ZrYBa<sub>2</sub>O<sub>6</sub> in C2/m, -2.4% biaxial strain in the (001) plane by r²SCAN => longest distance from Zr to its first shell of neighbours 2.095 Å, strain normal to the (001) plane 2.202 %
ZrBiCuS<sub>4</sub> in Imma, at 2 GPa by r²SCAN => longest distance from Zr to its first shell of neighbours 2.599 Å, change in volume -2.589 %
TiZrHfS6 in Cm, -2.4% uniaxial strain along [010] by r²SCAN+D3(BJ) => longest distance from Zr to its first shell of neighbours 2.585 Å, mean transverse strain 0.421 %
Zr<sub>3</sub>MgN in Pmmm, -2.4% biaxial strain in the (100) plane by r²SCAN => longest distance from Zr to its first shell of neighbours 2.257 Å, strain normal to the (100) plane 1.172 %
ZrNi5 in Cmmm, +1.6% uniaxial strain along [010] by r²SCAN => longest distance from Zr to its first shell of neighbours 2.645 Å, mean transverse strain -0.612 %
ZrS<sub>3</sub> in P2<sub>1</sub>/m, +3% uniaxial strain along [010] by r²SCAN+D3(BJ) => longest distance from Zr to its first shell of neighbours 2.716 Å, mean transverse strain -0.777 %
In<sub>2</sub>AuAgZr<sub>8</sub> in C2/m, +1% biaxial strain in the (001) plane by r²SCAN => longest distance from Zr to its first shell of neighbours 3.195 Å, strain normal to the (001) plane -1.118 %
Ta<sub>2</sub>Zr<sub>2</sub>SiGe in Imma, +2% biaxial strain in the (001) plane by r²SCAN => longest distance from Zr to its first shell of neighbours 2.873 Å, strain normal to the (001) plane -0.953 %
Al<sub>2</sub>ZrZn<sub>3</sub>Ir<sub>6</sub> in Immm, -1.5% biaxial strain in the (100) plane by r²SCAN => longest distance from Zr to its first shell of neighbours 3.010 Å, strain normal to the (100) plane 1.206 %
ZrIrCu in Cmcm by r²SCAN => longest distance from Zr to its first shell of neighbours 3.374 Å
HfZrPt2Ga4 in Amm2, at 4 GPa by r²SCAN => longest distance from Zr to its first shell of neighbours 3.532 Å, change in volume -2.387 %
HfZrS4 in P2/m, -1% uniaxial strain along [010] by HSE06+D3 => longest distance from Zr to its first shell of neighbours 2.559 Å, mean transverse strain 0.181 %
monoclinic ZrO2 in P21/c, -2.4% uniaxial strain along [010] by r²SCAN => longest distance from Zr to its first shell of neighbours 2.279 Å, mean transverse strain 1.045 %
MoZr<sub>5</sub> in C2/m, +1.2% biaxial strain in the (001) plane by r²SCAN => longest distance from Zr to its first shell of neighbours 3.649 Å, strain normal to the (001) plane -1.129 %
β-ZrSi in Cmcm, -1.2% uniaxial strain along [010] by r²SCAN => longest distance from Zr to its first shell of neighbours 2.891 Å, mean transverse strain 0.231 %
ZrSe<sub>2</sub>I<sub>2</sub> in C2/m, +1% biaxial strain in the (001) plane by r²SCAN+D3(BJ) => longest distance from Zr to its first shell of neighbours 3.067 Å, strain normal to the (001) plane -0.495 %
SnTi<sub>2</sub>ZrS<sub>8</sub> in P2/m, -0.75% biaxial strain in the (001) plane by r²SCAN+D3(BJ) => longest distance from Zr to its first shell of neighbours 2.570 Å, strain normal to the (001) plane 0.392 %
CuRuZr<sub>4</sub> in Cmmm, -0.5% biaxial strain in the (100) plane by r²SCAN => longest distance from Zr to its first shell of neighbours 3.280 Å, strain normal to the (100) plane 0.500 %
ZrKF<sub>5</sub> in Immm, -1% biaxial strain in the (001) plane by r²SCAN => longest distance from Zr to its first shell of neighbours 2.073 Å, strain normal to the (001) plane 0.070 %
NiCoZrHf in Amm2, +1% biaxial strain in the (001) plane by r²SCAN => longest distance from Zr to its first shell of neighbours 2.699 Å, strain normal to the (001) plane -1.382 %